GGA-PBEsol run on Cd3Hg3Se2STe3 in Cm, #8, neutral Te_Se, periodic cell with 36 atoms finished: average displacement of first-nearest-neighbor atoms away from the defect site = 0.122 angstrom, largest displacement of a host atom = 0.187 angstrom
GGA-PBE run on TiNbN2 in P-6m2, #187, neutral Nb_Ti, periodic cell with 36 atoms finished: average displacement of first-nearest-neighbor atoms away from the defect site = 0.014 angstrom, largest displacement of a host atom = 0.017 angstrom